Formula & Space group & Case & Method & Remark & Result \\
\hline
Hf4CN2 & I-4m2 & Cl substituting for N (site 1 of 2), 1 in 10 & rev-vdW-DF2 & doubtful: it includes the strain energy of another functional's geometry & substitution energy 4.1 eV \\
Nb3Mo3Al2C4 & P3m1 & neutral Nb vacancy (site 1 of 3), 48-atom cell, from the pure elements & DFT (r2SCAN) & doubtful: the cells may differ in a second way, such as a distortion that only some of them made, so their differences needn't come from the stated change & formation energy 3.4 eV \\
Al8C3N4 & #166 & Fe_Al defect (next to 1 C and 3 N), 1 in 24 & DFT (LDA) & - & density of states within about 0.4 eV of the Fermi level 0.117 states/eV per atom; spin polarisation near the Fermi level 15.42 %; net spin moment of the cell 4.717 μB; largest spin moment on one atom 3.634 μB \\
Mn4GaAl5 & C2/m & (100) surface, 5.9 Å film & r2SCAN+rVV10 & - & net magnetic moment 1.5 μB/atom \\
LaYBi & P4/nmm & - & hybrid DFT (HSE06) & doubtful: it includes the strain energy of another functional's geometry & formation energy -0.9 eV/atom \\
HfCoGe2 & #129 & Ti_Hf defect, 1 in 8 & DFT (r2SCAN) & - & lattice constant a 3.766 Å; lattice constant c 8.725 Å; mean distance from the doped site to its 12 nearest neighbours 2.824 Å; change in volume per atom -0.959 % \\
CaPt3Al2 & #191 & - & DFT (LDA) & - & computed band gap 0.0 eV \\
Ta2CrB2 & P4/mbm & Ga substituting for B, 1 in 12 & DFT (r2SCAN) & - & density of states within about 0.4 eV of the Fermi level 0.275 states/eV per atom \\